Computed values

Calculations on neutral V_W in MoWN2 (P63/mmc, #194) (biaxially strained by +0.75% in the (0001) plane (ordered-cell indices), supercell of 32 atoms) with AM05 yield a density of states within about 0.4 eV of the Fermi energy of 0.394 states/eV per atom. Calculations on a neutral Si vacancy (site 2 of 4) in Si4CGe3 (R3m) (32-atom cell) with PBEsol yield a density of states within about 0.4 eV of the Fermi energy of 0.205 states/eV per atom. With PBE, we obtain for AuPt3La2Si4 (C2, #5) a density of states within about 0.4 eV of the Fermi energy of 0.406 states/eV per atom. Calculations on Ni6AsP2 (P-6) with PBE yield a density of states within about 0.4 eV of the Fermi energy of 0.552 states/eV per atom. With RPBE, we obtain for neutral V_O in rutile IrO2 (supercell size: 24 atoms) a density of states within about 0.4 eV of the Fermi energy of 0.477 states/eV per atom. Calculations on fcc Tc with LAK yield a density of states within about 0.4 eV of the Fermi energy of 0.967 states/eV per atom. Calculations on CoPtNi2Si4 (Pm) with r2SCAN yield a density of states within about 0.4 eV of the Fermi energy of 0.274 states/eV per atom. Calculations on Mo4FeCoB4 (P4/m) with PBEsol yield a density of states within about 0.4 eV of the Fermi energy of 0.644 states/eV per atom, a near-EF spin polarization of -11.88 % and a largest atomic spin magnetic moment of 1.823 μB.